Simulation summary

MoS2, 2D sheet, uniaxial ε = -1% along the shortest lattice translation | REBO (force field) (remark: without LO-TO splitting) | highest-frequency Γ mode without LO–TO splitting 503 cm^-1
cubic Al4As3P (space group P-43m) | DFT (PBE) | computed band-gap energy 1.39 eV
rhombohedral CoNiO2 (space group R-3m) | DFT (PBE) | average DOS within approximately ±0.2 eV of the Fermi level 0.589 states/eV per atom | average band velocity magnitude at EF 1.447 10⁵ m/s | spin polarisation in the vicinity of the Fermi level -99.94 % | largest on-site spin moment 2.327 Bohr magnetons
trigonal Ge2SbGaTe5 (space group P3m1) | rev-vdW-DF2 | volume per atom 28.4 Å3/atom
cubic Li2AgSb (space group Fm-3m) | DFT (LDA) | average DOS within approximately ±0.2 eV of the Fermi level 0.286 states/eV per atom | average band velocity magnitude at EF 6.795 10⁵ m/s
orthorhombic Cs2CoSe2 (space group Ibam), +0.8% (100) biaxial strain | DFT (PBEsol) (remark: not the ground state) | lattice parameter a 7.269 Å | lattice parameter b 14.24 Å | c 6.511 Å | crystal density 4.757 g cm⁻³ | mean distance to the closest neighbouring atom 2.863 Å | d_min(Co–first shell) 2.404 Å
SnS, sheet | DFT (PBEsol) (remark: without LO-TO splitting) | highest-frequency Γ mode without LO–TO splitting 297 cm^-1
cubic Ta3Ni2Si (space group Fd-3m) | DFT (PBEsol) | volume per atom 14.1 Å3/atom
orthorhombic PtCu (space group Cmmm) | MEAM (force field) (remark: doubtful: it relaxed to a cell whose proportions differ from the given one's by over 8%) | volume per atom 13.8 Å3/atom
tetragonal HfZr2TiO8 (space group P-4m2), 16 GPa | DFT (PBEsol) | lattice parameter a 3.464 Å | c 9.956 Å | crystal density 7.463 g cm⁻³ | mean distance to the closest neighbouring atom 2.016 Å | d_min(Hf–first shell) 2.035 Å | distance from hafnium to the furthest atom in its first coordination sphere 2.035 Å
greenockite (CdS), (0001) in-plane biaxial strain of +1.5%, no out-of-plane cell relaxation | hybrid DFT (HSE06) | computed band-gap energy 2.07 eV [expt.: unstrained CdS (P63mc): band gap 2.42 eV (bulk)]
tetragonal Sr2BiNbO6 (space group P4/mmm) | DFT (LDA) (remark: doubtful: it includes the strain energy of another functional's geometry) | E_form -2.71 eV/atom